DFT results

Formula	Method	Remark	Calculated lower sheet's gap [eV]	Calculated upper sheet's gap [eV]
1L-In2Se3-oct/1L-GeBi2Te4	HSE06 with a spin-orbit shift	unreliable, as it has next to no gap	0.532	1.504
1L-PbI2/1L-WSi2N4	HSE06 with a spin-orbit shift	-	2.730	2.450
1L-BiBrTe/1L-SnS2	HSE06 with a spin-orbit shift	-	2.457	1.226
1L-BiTeBr/1L-PbI2	HSE06 with a spin-orbit shift	-	2.450	1.226
1L-MoxW1−xTe2 (x = 0.25)/1L-Bi2Se3	HSE06 with a spin-orbit shift	unreliable, as it has next to no gap	0.792	1.223
1L-BiITe/1L-GaS	HSE06 with a spin-orbit shift	-	3.297	0.974
1L-BiTeBr/1L-WSe2	HSE06 with a spin-orbit shift	unreliable, as it has next to no gap	1.720	1.226
HfS3 on BiITe	HSE06 with a spin-orbit shift	-	0.974	1.937
1L-SbI3/1L-GeBi2Te4	HSE06 with a spin-orbit shift	-	0.532	2.416
1L-HfS2/1L-GeBi2Te4	HSE06 with a spin-orbit shift	-	0.532	2.007
BiI3 on BiClTe	HSE06 with a spin-orbit shift	-	1.337	2.035
1L-PtSeS/1L-PbFI	HSE06 with a spin-orbit shift	-	2.692	2.111